Simulation summary

AlH2F adsorbed on Al-terminated γ-TiAl(110) by detailed balance with unit sticking on RPBE//rev-vdW-DF2 (remark: the same calculation in rev-vdW-DF2 missed its lab check on binding energies; a bond is so stretched that an adsorbate may be little more than its pieces) -> log10(k_des/s⁻¹) at 200 °C 1.3, log10(k_des/s⁻¹) at 300 °C 4.0, log10(k_des/s⁻¹) at 400 °C 5.8
CH3 adlayer on the Si-terminated WSi2(112) surface (tetragonal phase), supercell area of 1.24 nm² by RPBE//rev-vdW-DF2 (remark: not checked against measurements; the surface itself rearranges; may be far too high, as forms that rebuild the surface were set aside) -> average adsorption energy per adsorbate at a coverage of 10.5 nm⁻² (negative if bound) -1.33 eV
AuLaGe (space group #186), cell and coordinates from the r²SCAN meta-GGA by PBEsol + Boltzmann transport with a constant relaxation time (remark: the same calculation in r2SCAN missed its lab check on Hall coefficients for a constant mean free path; the mean Hall coefficient's sign depends on the scattering that is assumed; so anisotropic that a polycrystal's value can lie far from the mean) -> ordinary Hall coefficient for B ∥ a and ωcτ ≪ 1 at 295 K (RH < 0 for electrons) 57.3 ×10⁻¹⁰ m³/C, ordinary weak-field Hall coefficient at 295 K with the field along the c axis (negative for electron-like carriers) 77.8 ×10⁻¹⁰ m³/C, direction-averaged initial slope dρ_H/dB of the ordinary Hall resistivity at 295 K (negative if electron-like) 64.1 ×10⁻¹⁰ m³/C
the reaction CH3C* + O* → CH2C* + OH* on Ir(111) by harmonic transition-state theory on rev-vdW-DF2 (remark: this method missed its lab check on barriers) -> log10 of the forward rate constant in s⁻¹ at 200 °C, per site at unit coverages -3.5, log10 of the forward rate constant in s⁻¹ at 300 °C, per site at unit coverages -0.7, log10 of the forward rate constant in s⁻¹ at 400 °C, per site at unit coverages 1.3, log10 kb (s⁻¹ per site, unit coverages) at 300 °C 3.6
thermal ALD of Ni2Si on Ni-terminated δ-Ni2Si(100) (axes b < a < c) from Ni(tmeda)Cl2, then SiH3CH3, doses: 10 Pa for 2 s then 100 Pa for 10 s, with 5 s purges, tmeda: tetramethylethylenediamine by a mean-field microkinetic model on r2SCAN+rVV10//rev-vdW-DF2 (worse than guessing on published processes) (remark: this model missed its lab check; growth from the precursor alone may be false; the model has no sink for the precursor's carbon, so any that stays limits growth; some by-products' volatility is assumed; the precursor may be bound too weakly, as this method favours another spin; saturation is unsure, as dense layers rebuild the surface; self-limited growth, off the film's composition, with solid C favoured; the amount may depend on the film's assumed reach) -> net Ni growth per cycle at 100 °C 9.9 atoms/nm², net Si growth per cycle at 100 °C 14 atoms/nm², net Ni growth per cycle at 200 °C 22 atoms/nm², net Si growth per cycle at 200 °C 45 atoms/nm², net Ni growth per cycle at 300 °C 29 atoms/nm², net Si growth per cycle at 300 °C 57 atoms/nm²
ZrN (space group Fm-3m), free-standing 0.49 nm thick (110) film, 3 atomic layers by r2SCAN (remark: magnetic here, unlike the bulk, perhaps spuriously) -> maximum atomic magnetic moment 0.24 μ_B, minimum atomic magnetic moment m_min (negative when opposite to the largest moment) -0.02 μ_B, summed site magnetic moments Σm_i per 6-atom cell 0.43 μ_B
an O vacancy with added 2 H near the interface of amorphous HfO2 on amorphous InGaZn4O7, 0.6 Å into the amorphous InGaZn4O7 from interface 1 by TASK (remark: one site in one model; the passivant doesn't stay bonded at the defect; a nearby site is lower; a lower state of another sort isn't counted; the same calculation in HSE06 missed its lab check) -> trap energy ET − EV for the +4/+2 transition, with respect to the a-InGaZn4O7 valence band 1.16 eV
polar orthorhombic ZrO2 (space group 29) with cation-site Gd at 6.25% and compensating O vacancies on 1.56% of the O sublattice, (111) thin film under -1% biaxial strain, one quasirandom Zr30Gd2O63 supercell by r2SCAN+rVV10 (remark: not checked against measurements) -> average clamped static dielectric constant 26.7, static dielectric constant perpendicular to the film plane at constant strain 25.8, mean electronic dielectric constant 4.98, εaa(0) at fixed strain, a being the long axis 20.8, static dielectric constant along b at fixed strain 26.5, ε33^S (static, polar axis c) 32.8
the reaction MoF6(g) + 3/2 N2H4(g) → Mo(s) + 3/2 N2(g) + 6 HF(g) by rev-vdW-DF2 (remark: this method missed its lab check, putting depositions too far uphill) -> electronic energy of reaction 1.12 eV, reaction Gibbs energy at 200 °C with all gaseous species at partial pressures of 1 bar -2.59 eV, reaction Gibbs energy at 300 °C with all gaseous species at partial pressures of 1 bar -3.28 eV, reaction Gibbs energy at 400 °C with all gaseous species at partial pressures of 1 bar -3.99 eV
the reaction CH3O* → CH3* + O* on Al-terminated RuAl(100) by optB88-vdW//rev-vdW-DF2 (remark: not checked against measurements) -> energy change of the surface reaction, each species adsorbed on its own -0.78 eV
aluminum (Al) (space group #225), cleavage along a (111) plane doped with Ti at Al sites, 3.63 Ti atoms/nm² (1 per 4 primitive surface cells), charge-neutral supercell, cleaved between atomic layers 2.30 Å apart by RPBE on rescaled r2SCAN geometries (remark: not checked against measurements; may be of another magnetic state) -> change in rigid work of separation per Ti atom relative to the pure crystal 0.46 eV, critical stress σc for rigid cleavage, estimated at the r²SCAN peak-stress opening 12.6 GPa, relative change in peak traction compared with the pure crystal, estimated at the r2SCAN peak opening 16.4 %
bare W(110) slab, reaction [C5H14NSi]* + SiH(NMe2)3 → NMe2* + [C5H14NSi]SiH(NMe2)2* (SiH(NMe2)3 = tris(dimethylamino)silane) at a full inhibitor layer of (dimethylamino)trimethylsilane (bound by SiMe3(NMe2) → SiC5H14N* + ½ H2; 2.0 per nm²), 10 Pa gas pressure, 1.48 nm² cell by transition-state theory on optB88-vdW//r2SCAN+rVV10 (remark: not checked against measurements; from a constrained structure, not a true saddle; with estimated vibrations) -> log k (base 10, k in s⁻¹) for the surface reaction from the adsorbed state at 250 °C -29.9
missing O atom near the interface of amorphous HfO2 with amorphous Al2O3, 1.9 Å into the amorphous Al2O3 from interface 1, total charge +1, reaction: H in the O vacancy → the vacancy + H on a nearby anion by r2SCAN (remark: one path at one site in one model; not checked against measurements) -> forward activation energy 3.41 eV, Ea,rev 0.95 eV, total-energy change from initial to final state 2.46 eV
alpha-gallium nitride, Pd_Ga center by HSE06 (remark: less sure for a partly filled d or f shell; the host's gap may be too narrow) -> transition level ε(+/0) measured from the VBM 0.52 eV, donor ionization energy (+/0) 2.69 eV, acceptor ionization energy (0/−) 2.06 eV, transition level ε(0/−) measured down from the CBM 1.15 eV
the reaction RuO3* → RuO2* + O* on Ru(0001) precovered with 15.7 Si per nm², 1.02 nm² cell by harmonic transition-state theory on optB88-vdW//rev-vdW-DF2 (remark: the same calculation in rev-vdW-DF2 missed its lab check on clean surfaces' barriers; the surface itself rearranges; an adsorbed state may be short-lived; the barrier may be far too high, as the path may not begin at the reactant's lowest pose; the layer is metastable; only an estimate, as no saddle converged) -> lg(k_fwd/s⁻¹) at 200 °C 7.0, lg(k_fwd/s⁻¹) at 300 °C 8.1, lg(k_fwd/s⁻¹) at 400 °C 8.9
hafnium diboride (HfB2) (space group #191), vacancy-mediated Cu diffusion, occupying the Hf lattice site, associated with a missing Hf atom by PBEsol on r2SCAN geometries (remark: the same calculation in r2SCAN missed its lab check; may not be converged with the cell's size; an upper bound) -> activation energy of diffusion at a fixed vacancy concentration 4.79 eV
H2 adsorbed on Rh(111) with a precoverage of 3.0 CH2CHCH2 nm⁻², supercell area of 1.01 nm² by RPBE//rev-vdW-DF2 (remark: the same calculation in rev-vdW-DF2 missed its lab check on clean surfaces; an adsorbed state may be short-lived; it may split as it lands) -> adsorption energy E_ads (negative = bound) 0.02 eV, change in E_ads with respect to the pristine surface (positive = less strongly bound) 0.24 eV
alpha-GeTe (space group R3m), Ba on Ge's site by DD-RSH-CAM -> d_min(Ba–Te), q = 0 3.24 Å, displacement of Ba from the lattice site in charge state 0 0.25 Å
diplatinum silicide (Pt2Si) (space group #139), Vac_Si center by RPBE + defect scattering theory (remark: not checked against measurements; spin-orbit coupling would change it) -> direction-averaged residual resistivity per atomic percent in the dilute limit 5.34 μΩ cm per at.%
the gas-phase reaction Ga(CF3)Cl2 → Ga(CF3)Cl + Cl by PBE0-D3(BJ) (remark: not checked against measurements) -> BDE_298 404.0 kJ/mol, reaction entropy at 298 K and 1 bar 130 J/(mol K)
N/Ti-terminated TiN(100) with adsorbed Ti(NH2)(HI)I by rev-vdW-DF2 (remark: some starts fell apart, so it may be short-lived) -> internal Ti-N bond length of the adsorbate 2.02 Å, internal N-H bond length of the adsorbate 1.02 Å
chlorine-passivated Si(100)-2×1 surface with a single Cl on every dimer atom, O atom (in C4H8O; bonded to C, and to Si of the surface) of reacted butanal (inserted into a surface Si-Si bond), adsorbed at an areal density of 0.85/nm² by r2SCAN ΔSCF on r2SCAN+rVV10 geometries (remark: not checked against measurements; other products may be lower) -> core-level O 1s binding-energy shift (relative to O bonded to C in gaseous butanal) -1.05 eV, initial-state part of the O 1s shift (relative to O bonded to C in gaseous butanal) 1.59 eV, final-state (screening) part of the O 1s shift (relative to O bonded to C in gaseous butanal) -2.64 eV
non-crystalline In-Ga oxide of metal composition In:Ga = 1:5, O atom (bonded to 3 Ga at 1.85 to 1.89 Å), quenched, defect-free, sample ID 2 by LAK on r2SCAN geometries (remark: such values missed their lab check; a learned potential made the glass) -> ¹⁷O quadrupole coupling constant (C_Q) 4.06 MHz
clean Ru(0001) compared with amorphous SiO2 with an OH density of 4.1 nm⁻², initial uptake of (ethylcyclopentadienyl)(pyrrolyl)ruthenium after the inhibitor acetylacetone (enol) (100 Pa; a full layer wherever it stays), precursor pressure of 10 Pa by transition-state theory on rev-vdW-DF2//r2SCAN+rVV10 (no better than guessing on published processes) (remark: this method missed its lab check on sticking probabilities; first steps on ideal surfaces, not a film's selectivity; one patch of a glass that a learned potential made; the slab has a lower form; this approach missed its lab check on selectivity; uptake on Ru(0001) is rough; uptake on SiO2 is rough) -> base-10 logarithm of the uptake rate on Ru(0001) relative to SiO2 at 250 °C -10.8, base-10 logarithm of the uptake rate on Ru(0001) relative to SiO2 at 350 °C -9.9
interstitial hydrogen in amorphous InGaZnO4, model 2 (168 atoms/cell) by r2SCAN + transition-state theory (remark: a learned potential made the glass; the activation energy is too high, to judge by measurements) -> activation energy for defect diffusion (charge +1, 100–400 °C) 1.12 eV, lg(D0 / cm² s⁻¹), charge state +1, Arrhenius fit over 100–400 °C -2.0
gaseous MoCl(NH2)⁺, quartet, cation of: amidochloromolybdenum by ωB97X-D3(BJ) -> Hirshfeld charge of the molybdenum atom 0.92 e, Hirshfeld charge of the chlorine atom -0.05 e, net Hirshfeld charge on the amido (NH2) group 0.13 e, Hirshfeld ρs(Mo) 2.89, Hirshfeld ρs(Cl) 0.14, Hirshfeld spin population of the amido group -0.03
one nickel atom on an unsupported, defect-free monolayer of 1H-MoTe2, in its adsorbed configuration by r2SCAN+rVV10 (remark: this method missed its lab check) -> out-of-plane distance from the centre plane of the sheet 0.62 Å
wet-etch step in which HF in water breaks the Ge-O bond of the GeO2 cluster model GeCl3-OGeH3, plus 3 explicit H2O, etchant conc. 1 M, proceeding associatively by ωB97M-V/C-PCM//B3LYP-D4 (remark: this method missed its lab check; the change with temperature is unreliable) -> log10 k (Eyring, per bond, k in s⁻¹, 80 °C, 1 M etchant) 4.1
Si(OSiH3)2(OH)-NHSiH3 + F⁻ reaction in water (Si–N cleavage, silicon oxynitride cluster model), plus 3 explicit H2O, etchant conc. 1 M, proceeding associatively by B3LYP-D4/C-PCM (remark: this method missed its lab check; ωB97M-V's Si-N barriers are far below those from measured etch rates) -> ΔG at 25 °C from the lower to the upper of the two points defining the ωB97M-V barrier 80.9 kJ/mol
CoAl(110) slab with Al/Co termination and a PF3 adsorbate layer, supercell area of 0.91 nm² by rev-vdW-DF2 (remark: not checked against measurements; a forced packing, past saturation) -> average adsorption energy per adsorbate at a coverage of 6.6 nm⁻² (negative if bound) -1.14 eV
cleavage of Al(CH2CHCH2)(CH3) adsorbed on RhAl(110) into Al(CH2CHCH2) and CH3 surface species by non-spin-polarized r2SCAN+rVV10//rev-vdW-DF2 (remark: the same calculation in rev-vdW-DF2 missed its lab check; these minima needn't be the lowest) -> Ea,fwd (from the adjacent pre-TS minimum) 0.998 eV, transition-state energy relative to the local minimum just after it on the reaction path 0.575 eV
amorphous In-Ga-Zn oxide (In:Ga:Zn = 3:1:1), O atom (bonded to 1 In and 2 Ga; 3.20 Å from the defect) at an O vacancy holding two H (charge +2; as one H on metal and a hydroxyl; the missing O was bonded to 3 In and 1 Ga; nearest metals Ga at 1.7 Å, In at 2.3 Å, In at 2.6 Å, In at 2.9 Å and In at 3.3 Å) by LAK on r2SCAN geometries (remark: such values missed their lab check; a learned potential made the glass) -> ¹⁷O quadrupole coupling constant (C_Q) 4.59 MHz